Simulation summary

HSE06 on r²SCAN geometries run on amorphous InGaZnO4 (a-InGaZnO4), H atom (neighbours Zn at 1.75 Å (which has 3 O), In at 2.01 Å (4 O); nearest O at 2.70 and 2.78 Å) at an O vacancy holding one H (charge +1; as H on metal; the missing O was bonded to 1 In and 2 Zn; nearest metals Zn at 2.0 Å, In at 2.1 Å, Zn at 2.3 Å, Ga at 2.8 Å and Ga at 3.0 Å) (remark: such values missed their lab check, which had only other elements; a learned potential made the glass) finished: quadrupole coupling C_Q of ²H = 0.052 MHz, field-gradient asymmetry η = 0.15